[LAK] AlB2-type MgB2 in P6/mmm: average DOS within approximately ±0.2 eV of the Fermi level = 0.214 states/eV per atom, average electron speed at the Fermi level = 8.876 10⁵ m/s
[PBEsol] NaAgF6 in R-3: C33 = 25.47 GPa, C44 = 12.43 GPa, isotropic aggregate VS = 1.395 km/s, Debye temperature ΘD from the average sound velocity = 188.6 K
[HSE06] AgLi7O4 in #215: calculated band gap = 4.06 eV
[SevenNet-l3i5 (machine-learned potential)] CuIr2Ta in #123: average volume per atom = 14.8 Å³ per atom